Formula  Symmetry  System  Theory  Ionization energy [eV]
As<sub>4</sub>Sr<sub>5</sub>  Cmce  (0 0 1) slab, 2 Sr termination above As, from the bulk band edges  HSE06 hybrid DFT  2.54
iron trialuminide (FeAl<sub>3</sub>)  P4<sub>2</sub>/mnm  (0 0 1) slab, Al termination above FeAl, from the bulk band edges  r2SCAN meta-GGA  3.75
orthorhombic silver difluoride  -  (0 0 1) slab, F termination above Ag, from the bulk band edges  HSE06 hybrid DFT  8.63
NbO<sub>5</sub>V  P4/nmm  (1 0 2) slab, O (out of VO<sub>3</sub>) termination above O, a half layer of O, Nb, VO<sub>3</sub>, O, VO<sub>2</sub> (out of VO<sub>3</sub>) and Nb, from the bulk band edges  r2SCAN meta-GGA  8.86